Calculated properties

- C13H12N4O3S [P2_1/m]: r2SCAN+rVV10 calculated VBM–CBM gap 1.9 eV